Simulation summary

the gas-phase dissociative ionization e⁻ + Ru(cod)(CO) → Ru(CO)⁺ + cod + 2 e⁻ (cod: 1,5-cyclooctadiene) was studied in PBE0-D3(BJ)//ωB97X-D3(BJ) (remark: not checked against measurements), where its thermochemical threshold at 0 K equals 10.31 eV.
Within PBE0-D3(BJ)//ωB97X-D3(BJ), the O2CH⁻ + Ni(O2CH) fragmentation channel in DEA to gaseous Ni(O2CH)2 (remark: not checked against measurements; a ground state's spin is unsure) is found to have a thermochemical threshold at 0 K of 0.76 eV.
the reaction GaFI2(g) + e⁻ → GaFI⁺(g) + I(g) + 2e⁻ was studied in PBE0-D3(BJ)//ωB97X-D3(BJ) (remark: not checked against measurements), where its thermochemical threshold at 0 K equals 10.98 eV.
dissociative electron attachment to gas-phase NbCl5(PH3) yielding NbCl4(PH3)⁻ + Cl was studied in B2GP-PLYP-D3(BJ)//ωB97X-D3(BJ) (remark: not checked against measurements), where its thermochemical threshold at 0 K equals 0.63 eV.
Within CCSD(T)//ωB97X-D3(BJ), the gas-phase dissociative ionization e⁻ + Ga(allyl)Me → GaMe⁺ + allyl + 2 e⁻ (remark: not checked against measurements) is found to have a thermochemical threshold at 0 K of 8.67 eV.
Within B2GP-PLYP-D3(BJ)//ωB97X-D3(BJ), the gas-phase dissociative electron attachment e⁻ + MoCl4(NCMe) → MoCl3(NCMe)⁻ + Cl (NCMe: acetonitrile) (remark: not checked against measurements) is found to have a thermochemical threshold at 0 K of 1.33 eV.
Within ωB97M-V//ωB97X-D3(BJ), the gas-phase dissociative electron attachment e⁻ + SiH3(CH2tBu) → SiH3 + CH2tBu⁻ (remark: not checked against measurements) is found to have a thermochemical threshold at 0 K of 3.56 eV.
Within CCSD(T)//ωB97X-D3(BJ), the formation of the CO⁺/MoBr2(CO)⁻ ion pair in electron collisions with free MoBr2(CO)2 molecules (remark: not checked against measurements) is found to have a thermochemical threshold at 0 K of 13.07 eV.